Calculated properties

At the LDA level, the (1 0 0) facet of Ag₈In₃ (C2/m, monoclinic) (film 4.5 angstroms in thickness) shows a work function of 4.26 eV.
According to SG4, the (0 1 0) facet of GeNbNi (Pnma, orthorhombic) (film 5.6 angstroms in thickness) has a work function of 4.53 eV.
At the r²SCAN level, a (001)-cut slab of HfSiTa (thickness ≈ 7 Å, indices referred to the ordered cell, Ti substituted for the outermost Hf) shows a work function of 3.74 eV.
At the WC level, the (1 1 0) facet of AgIn₄ (I4/mmm, tetragonal) (film 4.6 angstroms in thickness) shows a work function of 3.94 eV.
According to PBEsol, a (100) film of Pd2Au6Al (about 14 Å thick (on the ordered crystal's own axes), with Cu for the outermost Au) has a work function of 4.87 eV.
At the MS0 level, the (1 0 0) facet of PtRuTa₂ (I4/mmm, tetragonal) (film 6.1 angstroms in thickness) shows a work function of 4.67 eV.
According to GAM, a Sc_W center in a sheet of Mo₂S₆W (1 of 4 replaced) has a work function of 5.77 eV.
According to HSE06, the (1 0 0) facet of In₃Sc₂ (P4/m, tetragonal) (film 17.7 angstroms in thickness) has a work function of 3.84 eV.
According to HSE06, a (001)-cut slab of CsGaHg₂Se₄ (thickness ≈ 9 Å, indices referred to the ordered cell, Cu substituted for the outermost Hg) (remark: doubtful: a missing or small moment may come from starting with too little spin, or none) has a work function of 5.89 eV.
According to r²SCAN, the (0 1 0) facet of HfNbZr₃ (P-1, triclinic) (film 21.0 angstroms in thickness) has a work function of 3.74 eV.
According to LDA, the (1 0 1) facet of MnSiTa₄ (P4/mcc, tetragonal) (film 7.8 angstroms in thickness) has a work function of 4.07 eV.
According to PBEsol, the (1 0 0) facet of AlCuNb (I4mm, tetragonal) (film 7.2 angstroms in thickness) has a work function of 4.05 eV.
At the r²SCAN level, the (1 1 0) facet of Mo₆NbTaTi (Fmm2, orthorhombic) (film 8.6 angstroms in thickness) shows a work function of 4.06 eV.
According to MS-PBEl, a (0001)-cut slab of Ti₃W₄ (film thickness ~13 Å, {111}-oriented with respect to the parent cubic axes, Ta in place of the outermost W) has a work function of 3.67 eV.
At the HISS+SOC level, a (001)-cut slab of AgIrMoW (ca. 10 Å thick, in the ordered crystal's own setting) shows a work function of 4.25 eV.
At the r²SCAN+SOC level, the (10-10) facet of CaScSe₂ (R-3m, rhombohedral) (film 4.5 angstroms in thickness) shows a work function of 2.96 eV.